tungsten mononitride (WN) (space group Pm-3m, cubic), tin substitutional on nitrogen by optB86b-vdW on r²SCAN geometries (remark: not checked against measurements) -> solution energy (against bulk Sn and N2) 6.24 eV
amorphous In-Zn mixed oxide with a molar In-to-Zn ratio of 5:1, O atom (bonded to 3 In; 3.10 Å from the defect) at two interstitial H from a split H2 (charge 0; as one H on metal and a hydroxyl; the metals nearest to either H are In at 1.8 Å, Zn at 2.3 Å, In at 2.6 Å, In at 2.8 Å and In at 3.2 Å) by LAK on r²SCAN geometries (remark: such values missed their lab check; a learned potential made the glass) -> quadrupole coupling C_Q of ¹⁷O 4.83 MHz
a-HfO2-coated a-In3GaZn2O8, Ga atom (bonded to 3 O at 1.85 to 1.97 Å and 1 Zn at 2.48 Å; 1.4 Å from the defect's centre; 1.1 Å into the amorphous In3GaZn2O8 from the interface) at an O vacancy (charge 0; 0.5 Å into the amorphous In3GaZn2O8 from the interface) in a stack by r²SCAN ΔSCF on HSE06 geometries (remark: atoms' shifts narrowly missed their lab check; one small model of the interface) -> core-level Ga 2p binding-energy shift (relative to the same atom without the defect) -0.28 eV
polar o-HfO2 with 6.25% of the cations replaced by Sr and 3.12% of the O sites left vacant as compensation, Hf30Sr2O62 SQS (one configuration), (111) film strained biaxially by 0%, collective polarization reversal with role reversal of polar and spacer layers by r²SCAN+rVV10 -> mean travel of the anions relative to the cations 0.514 Å, effective charge of an anion over its travel -1.95 e
ScF3(100) at its fivefold site, ligand transfer F* + AlCl(CH3)2 → Cl* + AlF(CH3)2, which hands Cl to a top Sc atom (originally bonded to 5 F; already with 2 Cl in place of as many F), 1.62 nm² cell by r²SCAN+rVV10 -> zero-point correction to the adsorption energy before reaction 0.07 eV
gaseous WF3(NH2), name: amidotrifluorotungsten by G0W0@ωB97X-D3(BJ)//ωB97X-D3(BJ) (remark: not checked against measurements) -> binding energy of occupied level 7 (counted from the highest, with levels of like energy grouped) 16.3 eV, binding energy of occupied level 8 (counted from the highest, with levels of like energy grouped) 16.5 eV, binding energy of occupied level 9 (counted from the highest, with levels of like energy grouped) 17.2 eV, binding energy of occupied level 10 (counted from the highest, with levels of like energy grouped) 18.2 eV, binding energy of occupied level 11 (counted from the highest, with levels of like energy grouped) 18.3 eV, binding energy of occupied level 12 (counted from the highest, with levels of like energy grouped) 27.5 eV
acac ligand detachment from Rh(acac)3* to give Rh(acac)2* + acac* on Rh(111) with Al preadsorbed at 11.4 × 10¹⁴ atoms/cm², 1.57 nm² cell, acac: acetylacetonate by harmonic transition-state theory on r²SCAN+rVV10//rev-vdW-DF2 (remark: the same calculation in rev-vdW-DF2 missed its lab check on clean surfaces' barriers; the layer has a lower arrangement that the search missed; the barrier may be far too high, as the path may not begin at the reactant's lowest pose; the search may have missed a lower arrangement of the layer; the path may rise further; only an estimate, as no saddle converged; the slab's lower magnetic state isn't used; may be too fast, as any rise to the separated fragments isn't counted; further bonds break past the saddle) -> log10 of the reaction probability per collision from the gas (300 °C) -2.6
amorphous In2O3 (a-In2O3), In atom (bonded to 5 O; 3.14 Å from the defect) at interstitial H (charge -1; as a hydroxyl; nearest metals In at 2.5 Å, In at 2.6 Å, In at 2.8 Å, In at 2.8 Å and In at 3.0 Å) by r²SCAN (remark: such values missed their lab check, which had only other elements; a learned potential made the glass; it may ionize in a larger cell; metals trap two of the electrons, and in HSE06 such forms are almost never as stable as charge +1; includes a lasting rearrangement of the glass) -> quadrupole coupling C_Q of ¹¹⁵In -227 MHz, field-gradient asymmetry η 0.45
Se-substituted BAs (F-43m, As-site dopant fraction 3.12%, dopant concentration 1.1×10²¹ cm⁻³), neutral dopants on a regular lattice, r2SCAN cell of the dopant-free crystal, SOC off by r²SCAN (remark: not checked against measurements) -> calculated band gap of the undoped host 1.364 eV
(101) face of α-cristobalite (SiO2) bearing 4.9 single silanols (≡Si–OH) per square nanometre, reaction O-SiH2(NEt2)* + H2O → O-SiH(NEt2)(OH)* + H2 (co-reactant's ligand exchange; following O-H* + SiH2(NEt2)2 → O-SiH2(NEt2)* + HNEt2; the grafted Si is bonded to one O of the surface), simulation cell of area 1.63 nm² by HSE06-D3(BJ)//r²SCAN+rVV10 -> lowest unoccupied level of the slab (after the step, with any gaseous product gone, relative to vacuum) -0.89 eV
4H-carborundum, interstitial oxygen atom neighboring a silicon-on-carbon antisite defect, at the h site of C, total magnetic moment 0 μ_B for q = +2 and 1 μ_B for q = +1, metastable configuration for q = +1 by r²SCAN (remark: one charge is never the lowest (negative U); such barriers missed their lab check, and real ones can be far lower) -> classical capture barrier from the configuration-coordinate curves (hole capture at charge +1) 0.00 eV, Marcus capture barrier (hole capture at charge +1) 0.01 eV
aqueous conversion of [La(HO2)2(OH)(H2O)3] (dodecahedral, singlet, ligand bound by 2 O and 2 OH, protonated at coordinated O ×2) to [La(HO2)2(OH)(H2O)5] (tricapped trigonal prismatic, singlet, ligand bound by 1 O and 2 OH, protonated at coordinated O ×2), balanced by liquid water; ligand, in any protonation state: peroxide by ωB97M-V/SMD//B3LYP-D4 with 12 explicit outer waters and a learned potential's vibrations (remark: not checked against measurements; unsure by about 10 kJ/mol) -> standard Gibbs energy change at 25 °C 4.0 kJ/mol